First-principles data

DFT-HSE06 run on MgAlCH [R-3m, no. 166] finished: E_f = -0.1 eV per atom
DFT-r2SCAN run on Fe4Ge [R-3m] finished: E_f = -0.1 eV per atom
optB86b-vdW run on CsNa7Br2 [P4/mmm, no. 123] finished: E_f = -0.6 eV per atom
DFT-r2SCAN run on Zr2Al5Si [P21/m] finished: E_f = -0.5 eV per atom